First-principles data

At the GW (G0W0@PBEsol) level, antifluorite dilithium telluride (Fm-3m) (at 4 GPa) shows a calculated direct band gap of 5.036 eV.
According to revPBE+D3(BJ), Mg2O3Zn (P-3m1) (+3% uniaxial strain along [0001], other dimensions held) has an electron effective mass of 0.30 m0.
According to DFT (r2SCAN), AlB3P4 (Cm) has an average volume per atom of 13.7 Å^3/atom.
According to rigid-ion Morse (force field), GeSi2O6 (C222) (+0.5% uniaxial strain along [001]) has an E_strain of 0.100 meV/atom and a longitudinal stress in uniaxial tension (+) or compression (−) of 0.439 GPa.